DFT results

[ωB97M-V//ωB97X-D3(BJ)] gaseous RuI(CO)2, name: dicarbonyliodoruthenium: I 5p contribution to the hole orbital after ionisation without geometry relaxation = 75 %, Ru 4d contribution to the hole orbital after ionisation without geometry relaxation = 16 %, C 2p contribution to the hole orbital after ionisation without geometry relaxation = 4 %, RMS radius of the orbital vacated by vertical ionization = 2.0 Å